Simulation summary

GGA-PBE run on cubic NbFeCaSrO6 (space group #216), at a pressure of 10 GPa (remark: doubtful) finished: density of states within about 0.2 eV of the Fermi level = 0.370 states/eV per atom, spin polarisation near the Fermi level = -100 %, largest spin moment on one atom = 0.916 μB
PET-MAD-S 1.6 (machine-learned potential) run on cubic Zr4CN3 (space group #221), ε_biax = -2.4% in the (001) plane finished: volume = 11.9 Å³ per atom